| Formula | Space group | Method | Remark | Result |
|---|---|---|---|---|
| Al$_6$Zr$_2$Sc | P6/mmm, #191 | DFT-r2SCAN | - | reflectivity (450 nm) 47 %; reflectivity (550 nm) 46 %; reflectivity (633 nm) 49 %; reflectivity (650 nm) 50 % |
| Ag$_3$PoF$_7$ | Cm, #8 | DFT-r2SCAN | - | Po–F nearest-neighbor distance 2.13 Å; Ag–F nearest-neighbor distance 2.28 Å |
| Mg$_2$La$_4$Ca | R$\bar{3}$m, #166 | DFT-r2SCAN | - | La–La nearest-neighbor distance 3.32 Å; La–Mg nearest-neighbor distance 3.37 Å; Ca–Mg nearest-neighbor distance 3.49 Å |
| Rb$_2$SeF$_6$ | P$\bar{3}$m1, #164 | DFT-r2SCAN | - | average electron effective mass 2.00 m₀ |
| Pd$_8$Mn$_2$S | Immm, #71 | DFT-r2SCAN | - | magnetic moment per atom 0.00 μB per atom |
| Fe$_2$HgCsCl$_8$ | C2, #5 | r2SCAN+U+rVV10 | - | formation energy -1.18 eV per atom |
| NbTi$_3$C$_2$P$_2$ | P3m1, #156 | DFT-r2SCAN | - | CIELAB lightness L* 75; a* value -1; b* 1; colour coordinate C* (CIELAB) 1 |
| Ni(IO$_3$)$_2$·2H$_2$O | Pbca, #61 | r2SCAN+rVV10 | - | electric field gradient V$_{zz}$ at Ni -1.20 ×10²¹ V/m²; EFG asymmetry (Ni) 0.47; magnitude of e²qQ/h at the Ni site 4.69 MHz; highest Ni NQR frequency 2.43 MHz; electric field gradient V$_{zz}$ at I -52.7 ×10²¹ V/m²; EFG asymmetry (I) 0.05 |
| Al$_7$Fe$_5$Y | Imm2, #44 | DFT-r2SCAN | - | formation energy -0.36 eV per atom |
| PdYCa$_2$Ba | P4/mmm, #123 | DFT-r2SCAN | - | Re(ε) at 633 nm -4.8; imaginary part of the relative permittivity at 633 nm 12 |
| Ac$_2$TbTl$_3$Te$_6$ | C2/m, #12 | r2SCAN+rVV10 | - | electron effective mass along a direction 4° from [100] 0.38 m₀; electron effective mass along b 0.82 m₀; m$_e$* (4° from c*) 1.3 m₀ |
| CrBaRbCl$_6$ | P$\bar{3}$1c, #163 | r2SCAN+U+rVV10 | - | volume per atom 30.9 Å3/atom |
| TiCu$_3$Ba$_4$O$_9$ | Pm$\bar{3}$n, #223 | r2SCAN+U | - | magnitude of e²qQ/h at the Cu site 15.8 MHz; highest Cu NQR frequency 7.89 MHz; electric field gradient V$_{zz}$ at Ti 0.00 ×10²¹ V/m² |
| MoAlIn$_2$O$_6$ | R3, #146 | r2SCAN+U | - | pressure coefficient of the band gap dE_g/dP 5.0 meV/GPa; theoretical change in band gap per unit volumetric strain -0.96 eV; theoretical hydrostatic deformation potential of the lowest direct gap (dE/d ln V) -1.20 eV; logarithmic derivative of the magnetic moment with respect to volume 0.11; bulk modulus B 191 GPa |
| Ru$_2$Sr$_2$GeN | Immm, #71 | DFT-r2SCAN | - | Re(ε) at 633 nm 1.2; imaginary part of the relative permittivity at 633 nm 11 |
| Tm$_2$GeI$_2$ | R$\bar{3}$m, #166 | r2SCAN+rVV10 shifted to the HSE06 gap | 4f levels left out | theoretical offset of the absorption onset above the band gap 0.51 eV; photon energy at which the direct absorption coefficient reaches 10 μm⁻¹ 1.07 eV; linear absorption coefficient (direct transitions, 589 nm) 24 per μm; ideal solar cell efficiency for a 0.5 μm thick absorber with direct absorption only 11.1 % |
| ZrB12H12 | C2/c | DFT-r2SCAN | - | formation energy -0.20 eV per atom |
| Nb$_5$Ti | C2/m, #12 | DFT-r2SCAN | - | elastic modulus c$_{46}$ -5.6 GPa |
| HgCuF$_3$ | P$\bar{1}$, #2 | DFT-r2SCAN | - | theoretical E$_g$ 1.60 eV |
| Cr$_2$MgB$_6$ | Immm, #71 | DFT-r2SCAN | - | volume per atom 8.9 Å3/atom |
| IrRuTi$_2$ | P4/mmm, #123 | DFT-r2SCAN | - | Ti–Ir nearest-neighbor distance 2.67 Å; Ti–Ru nearest-neighbor distance 2.67 Å |
| wollastonite (CaSiO$_3$) | P$\bar{1}$, #2 | DFT-r2SCAN | - | number of electrons in occupied 3p states per Si atom 0.9; occupied Si 3p band center relative to the valence band maximum -3.85 eV; number of electrons in occupied 2p states per O atom 5.2; occupied O 2p band center relative to the valence band maximum -2.09 eV |
| MgPtTeO6 | P42nm | DFT-r2SCAN | - | average electron effective mass 0.59 m₀ |
| Mg4ZrNb3N8 | R-3m | DFT-r2SCAN | - | theoretical E$_g$ 0.00 eV |